| crystal | space group | method | result |
|---|---|---|---|
| (NH4)2V(NH3)Cl5 | Pnma | r2SCAN+U+rVV10 | E_hull 0.0 meV per atom; crystallographic density D_x 1.97 g/cm3 |
| cadmium titanium oxide | Pnma | r²SCAN | Cd 4d PDOS per atom integrated over occupied states 9.9; mean energy of the filled cadmium 4d states measured from the valence band edge -6.43 eV; Ti 3d PDOS per atom integrated over occupied states 2.0; mean energy of the filled titanium 3d states measured from the valence band edge -3.21 eV; O 2p PDOS per atom integrated over occupied states 5.0; mean energy of the filled oxygen 2p states measured from the valence band edge -2.21 eV |
| Tl2SrSnCl6 (thallium strontium tin chloride) | R3 | r2SCAN+SOC | valence-band spin-splitting energy 0.00 meV; SOC-induced conduction-band spin splitting 28 meV; spin-splitting parameter α of the conduction band 0.21 eV Å |
| Ra4Ce3O10 (radium cerium oxide) | I4/mmm | r²SCAN | mean Bader charge on radium atoms 1.60 e; mean Bader charge on cerium atoms 2.30 e; mean Bader charge on oxygen atoms -1.33 e |
| La4Y5 intermetallic | I4/mmm | r²SCAN | mean Bader charge on lanthanum atoms -0.09 e; mean Bader charge on yttrium atoms 0.10 e |
| Rb2TlSbO4 | I-4 | r²SCAN | minimum antimony–oxygen bond distance d_min 1.89 Å; minimum thallium–oxygen bond distance d_min 2.63 Å; minimum rubidium–oxygen bond distance d_min 2.75 Å |
| Y2Ni2Pd intermetallic | Immm | r²SCAN | mean atoms-in-molecules (AIM) basin volume for Y 15.5 Å³; mean atoms-in-molecules (AIM) basin volume for Ni 18.5 Å³; mean atoms-in-molecules (AIM) basin volume for Pd 23.9 Å³ |
| YbGa5 intermetallic | I4/mmm | r²SCAN | Yb 5d PDOS per atom integrated over occupied states 1.8; occupied Yb 5d band center relative to the Fermi level -4.10 eV; Yb 4f PDOS per atom integrated over occupied states 13.8; occupied Yb 4f band center relative to the Fermi level -0.49 eV; Ga 4s PDOS per atom integrated over occupied states 1.0; occupied Ga 4s band center relative to the Fermi level -7.01 eV |
| Li5NAt2 | Immm | r²SCAN | mean atoms-in-molecules (AIM) basin volume for Li 4.1 Å³; mean atoms-in-molecules (AIM) basin volume for N 37.3 Å³; mean atoms-in-molecules (AIM) basin volume for At 58.4 Å³ |
| MgHg4Te5 | I-4m2 | r2SCAN+rVV10 | energy spacing of the two uppermost valence bands 0.00 eV |
| Ac2AgNiO6 (actinium silver nickel oxide) | P2_1/c | r2SCAN+U | magnetic moment 0.0 Bohr magnetons per atom |
| Ba3P3I2 | Pnma | r2SCAN+rVV10 | Ba 5d contribution to N(E_F) in states per eV per Ba atom 0.11; P 3p contribution to N(E_F) in states per eV per P atom 0.32; I 5p contribution to N(E_F) in states per eV per I atom 0.015 |
| Ca(PF6)F | P-1 | r²SCAN | K_0 45 GPa |
| Ca4Ga2Sn5 intermetallic | P2/m | r²SCAN | R(450 nm) 66 %; R(550 nm) 68 %; R(633 nm) 71 %; R(650 nm) 71 % |
| GaAlSe2 (gallium aluminum selenide) | I4/mcm | r²SCAN | dE_g/dP -74.9 meV/GPa; calculated slope of E_g versus the natural logarithm of volume 2.36 eV; calculated V(∂E_g^dir/∂V) 2.78 eV; bulk modulus of elasticity 31.5 GPa |
| AgPb(BF4)F2 | P1 | r2SCAN+rVV10 | mean atoms-in-molecules (AIM) basin volume for Ag 19.6 Å³; mean atoms-in-molecules (AIM) basin volume for Pb 21.5 Å³; mean atoms-in-molecules (AIM) basin volume for B 1.0 Å³; mean atoms-in-molecules (AIM) basin volume for F 14.3 Å³ |
| LiBH2 | Cm | r²SCAN | hole effective mass along the b axis 0.21 m₀; valence-band hole effective mass at an angle of 6° to a 4.8 m₀; m* of holes at 6° from the normal to (001) 14 m₀ |
| Mg15Sb | P-6m2 | r²SCAN | resistivity × MFP, worst axis 18.9 ×10⁻¹⁶ Ω m² |
| AgAu8Zn6 intermetallic | R-3 | r²SCAN | mean Bader charge on silver atoms 0.02 e; mean Bader charge on gold atoms -0.45 e; mean Bader charge on zinc atoms 0.60 e |
| BaSrZnTe3 (barium strontium zinc telluride) | Pnma | r2SCAN+rVV10 | calculated band gap 1.8 eV |
| Cs2SrCaCl6 (cesium strontium calcium chloride) | Fm-3m | r2SCAN+rVV10 | m_e* 0.41 m₀ |
| Lu2Co2O7 (lutetium cobalt oxide) | I4_1/a | r2SCAN+U | volume 10 Å^3/atom |
| TiCuGa | Cmcm | r²SCAN | mean Bader charge on titanium atoms 1.11 e; mean Bader charge on copper atoms -0.55 e; mean Bader charge on gallium atoms -0.55 e |
| Ba5Ca4 | I4/mmm | r²SCAN | resistivity × MFP, worst axis 69.0 ×10⁻¹⁶ Ω m² |